Computed values

- MgMnGe2O6 (P21/c): r2SCAN+U CBM effective mass 0.39 m₀
- ordered Sn0.75Ge0.25Se (Pm, no. 6): r2SCAN+rVV10 CBM effective mass 0.29 m₀
- Rh2GaBiS6 (P2_1/m, no. 11): DFT-r2SCAN CBM effective mass 0.88 m₀
- BaSeS2 (P-42_1m, no. 113): r2SCAN+rVV10 CBM effective mass 0.76 m₀
- HgO (P3221): r2SCAN+rVV10 CBM effective mass 1.20 m₀
- BiNa2Rb4P (P-6m2, no. 187): r2SCAN+rVV10 CBM effective mass 0.14 m₀
- Rb2Li2TiS4 (P42/mcm): r2SCAN+rVV10 CBM effective mass 2.10 m₀
- MgBaO2 (P4/nmm, no. 129): DFT-r2SCAN CBM effective mass 0.53 m₀